First-principles data

crystal & space group & case & observed & method & phonon thermal conductivity along the c axis at 300 K from r2SCAN Boltzmann transport calculations [W/(m K)] \\
\hline
tetragonal Sn2GeO6 & P42/mnm & temperature: 300 & - & r2SCAN & 32.08 \\
NiPS & Pbcn & temperature: 300 & - & r2SCAN+rVV10 & 29.81 \\
orthorhombic TlIn3S3 & Pnnm & temperature: 300 & - & r2SCAN & 1.67 \\
wurtzite ZnO & - & temperature: 300, grain: 20 & thermal conductivity 54 W/(m K) (single crystal, along c, 300 K) & r2SCAN & 53.39 \\